Simulation summary

Crystal; Space group; Case; Theory; Remark; Surface energy [J/m^2]
K4PtNiH4; P4/mmm; (110) surface, 5.7 Å film; PBE; doubtful: it includes the strain energy of another functional's geometry; 0.19
MgAl; No. 166; (101̄0) facet, slab thickness = 6.2 Å; EAM (force field); -; 0.75
SeS; P4/mmm; (001) surface, 16.5 Å film; LDA; -; 0.25
Bi2O3; R-3c; (0001) surface, 9.2 Å film; PBEsol; -; 0.37
ordered GaP₀.₄As₀.₄Sb₀.₂; No. 44; (100) facet, slab thickness = 8.0 Å; r2SCAN; doubtful: it includes the strain energy of another functional's geometry; 0.70
GaAlO₃; No. 161; (112̄0) facet, slab thickness = 9.8 Å; PBEsol+D3(BJ); doubtful: it includes the strain energy of another functional's geometry; 2.34
Ni2Cu3; C2/m; (001) surface, 4.0 Å film; PBE; -; 2.26
ZrVP; Pnma; (001) surface, 15.6 Å film; LDA; doubtful: it includes the strain energy of another functional's geometry; 2.77